Crystal, System, Functional, Remark, Thermochemical onset at 0 K [eV]
I⁻ production by DEA to gas-phase ZrI4 with ZrI3 as the neutral fragment, -, PBE0-D3(BJ)//ωB97X-D3(BJ), not checked against measurements, 0.45
dissociative electron capture by gaseous RhBr2 to give RhBr⁻ and atomic bromine, -, PBE0-D3(BJ)//ωB97X-D3(BJ), not checked against measurements, 1.12
gas-phase dissociative ionization e⁻ + MoF5(NHtBu) → MoF5 + NHtBu⁺ (rearranged) + 2 e⁻, -, PBE0-D3(BJ)//ωB97X-D3(BJ), not checked against measurements, 7.04
gas-phase dissociative ionization e⁻ + Ru(Me-amd)2(CO) → Ru(Me-amd)2⁺ + CO + 2 e⁻, "Me-amd: N,N'-dimethylacetamidinato", r2SCAN-D4//ωB97X-D3(BJ), not checked against measurements; a ground state's spin is unsure, 8.08
gas-phase dissociative ionization e⁻ + ZnH(NEtMe) → Zn(NEtMe)⁺ + H + 2 e⁻, -, r2SCAN-D4//ωB97X-D3(BJ), not checked against measurements, 10.49
process MoOFCl(g) + e⁻ → MoOCl(g) + F⁺(g) + 2e⁻, -, ωB97M-V//ωB97X-D3(BJ), not checked against measurements, 23.07
process WSCl2(g) + e⁻ → WCl2(g) + S⁺(g) + 2e⁻, -, CCSD(T)//ωB97X-D3(BJ), not checked against measurements; a large triples correction; a ground state's spin is unsure, 15.81
the gas-phase ion-pair formation e⁻ + InMe2(NH3) → InMe2⁻ + NH3⁺ + e⁻, -, B2GP-PLYP-D3(BJ)//ωB97X-D3(BJ), not checked against measurements, 9.30
the gas-phase dissociative electron attachment e⁻ + MoEtCl4 → MoCl4⁻ + C2H5, -, ωB97M-V//ωB97X-D3(BJ), not checked against measurements, -2.04
reaction TiF(OH)(g) + e⁻ → Ti(OH)⁺(g) + F⁻(g) + e⁻, -, ωB97M-V//ωB97X-D3(BJ), not checked against measurements, 9.58
gas-phase dissociative ionization e⁻ + Sb2 → Sb⁺ + Sb + 2 e⁻, parent molecule: diantimony, B2GP-PLYP-D3(BJ)//ωB97X-D3(BJ), not checked against measurements; an atom's spin-orbit lowering may be too small, 11.55
the gas-phase dissociative ionization e⁻ + BF2(OH) → BF2 + OH⁺ + 2 e⁻, -, ωB97M-V//ωB97X-D3(BJ), not checked against measurements, 19.46
gas-phase dissociative electron attachment e⁻ + BCl(NMe2) → B(NMe2) + Cl⁻, -, CCSD(T)//ωB97X-D3(BJ), not checked against measurements, 0.12
gas-phase dissociative ionization e⁻ + WF5(OEt) → WF5 + OEt⁺ (rearranged) + 2 e⁻, -, PBE0-D3(BJ)//ωB97X-D3(BJ), not checked against measurements, 10.19
gas-phase dissociative electron attachment e⁻ + BH2(NEt2) → BH2 + NEt2⁻, -, r2SCAN-D4//ωB97X-D3(BJ), not checked against measurements, 4.65
the gas-phase dissociative ionization e⁻ + CuCl(CO) → CuCl⁺ + CO + 2 e⁻, -, CCSD(T)//ωB97X-D3(BJ), not checked against measurements, 12.03
gas-phase dissociative ionization e⁻ + TaCl5(thf) → TaCl4(thf) + Cl⁺ + 2 e⁻, thf: tetrahydrofuran, r2SCAN-D4//ωB97X-D3(BJ), not checked against measurements, 16.91
gas-phase dissociative electron attachment e⁻ + Fe(iPr-amd) → Fe⁻ + iPr-amd, "iPr-amd: N,N'-diisopropylacetamidinato", B2GP-PLYP-D3(BJ)//ωB97X-D3(BJ), not checked against measurements; a ground state's spin is unsure, 2.84
the gas-phase dissociative ionization e⁻ + ZrF3(NMe2) → ZrF3⁺ + NMe2 + 2 e⁻, -, r2SCAN-D4//ωB97X-D3(BJ), not checked against measurements, 11.53
gas-phase dissociative ionization e⁻ + MoO2(OEt) → MoO2⁺ + OEt + 2 e⁻, -, B2GP-PLYP-D3(BJ)//ωB97X-D3(BJ), not checked against measurements; spin-contaminated; a structure keeps a stray imaginary mode, 13.18
gas-phase dissociative ionization e⁻ + Hf(SiMe3)(OMe)3 → Hf(OMe)3⁺ + SiMe3 + 2 e⁻, -, PBE0-D3(BJ)//ωB97X-D3(BJ), not checked against measurements, 8.69
gas-phase dissociative ionization e⁻ + SiMe2Cl → SiMe2⁺ + Cl + 2 e⁻, -, B2GP-PLYP-D3(BJ)//ωB97X-D3(BJ), not checked against measurements, 11.45
the gas-phase dissociative ionization e⁻ + CoCp(CO)(NH3) → Co(CO)(NH3) + Cp⁺ + 2 e⁻, -, ωB97M-V//ωB97X-D3(BJ), not checked against measurements; the double hybrid and the other functionals disagree; a ground state's spin is unsure, 11.16
reaction ZrCl2(OH)2(g) + e⁻ → ZrCl(OH)2⁺(g) + Cl⁻(g) + e⁻, -, B2GP-PLYP-D3(BJ)//ωB97X-D3(BJ), not checked against measurements, 8.45
gas-phase dissociative ionization e⁻ + SnCl2(OiPr) → SnCl(OiPr)⁺ + Cl + 2 e⁻, -, r2SCAN-D4//ωB97X-D3(BJ), not checked against measurements, 10.89
the gas-phase dissociative electron attachment e⁻ + IrBr(CO)2 → Ir(CO)2⁻ + Br, -, PBE0-D3(BJ)//ωB97X-D3(BJ), not checked against measurements, 1.45
H⁻ production by DEA to gas-phase PO2H with PO2 as the neutral fragment, -, r2SCAN-D4//ωB97X-D3(BJ), not checked against measurements, 2.57
the gas-phase dissociative ionization e⁻ + BMe2(NH3) → BMe2⁺ + NH3 + 2 e⁻, -, PBE0-D3(BJ)//ωB97X-D3(BJ), not checked against measurements, 6.97
OSFO2⁺ formation from gas-phase FSO3H (e⁻ + FSO3H → OSFO2⁺ + H + 2e⁻), parent molecule: fluorosulfonic acid, CCSD(T)//ωB97X-D3(BJ), not checked against measurements, 17.29
process C5F12(g) + e⁻ → CF3CF2CFCF2CF3(g) + F⁺(g) + 2e⁻, parent molecule: perfluoropentane, r2SCAN-D4//ωB97X-D3(BJ), -, 22.19
the gas-phase ion-pair formation e⁻ + SiF3(O2CH) → SiF2(O2CH)⁺ + F⁻ + e⁻, -, CCSD(T)//ωB97X-D3(BJ), not checked against measurements, 10.74
gas-phase electron-impact dissociative ionization e + Rh(CO)2 → Rh(CO)⁺ + CO + 2e, -, B2GP-PLYP-D3(BJ)//ωB97X-D3(BJ), not checked against measurements, 9.58